Simulation summary

Calculations on Ge on Zr's site next to Ge on Zr's site in monoclinic ZrO2 (P21/c) (charge +1, spin 1/2, about Ci symmetry, nucleus: Zr with 7 O at 2.05 to 2.30 Å, 4.52 Å from the atom with the most spin, mean of 2 alike) with DD-PBE0 on HSE06 geometries (remark: the isotropic part lacks core polarization) yield a ⁹¹Zr dipolar hyperfine term T (A∥ = a_iso + 2T) of -0.16 MHz.

Calculations on an yttrium-on-zirconium substitution in HfZrO4 (No. 7) (polar orthorhombic phase, Hf and Zr in alternate (001) planes, charge 0, spin 1/2, about C1 symmetry, nucleus: Zr with 7 O at 1.98 to 2.27 Å, 3.12 Å from the atom with the most spin) with r2SCAN on HSE06 geometries (remark: a lower, rearranged state exists; the isotropic part lacks core polarization; in a test radical the isotropic part was over 25% off the all-electron value) yield a ⁹¹Zr dipolar hyperfine term T (A∥ = a_iso + 2T) of -0.37 MHz.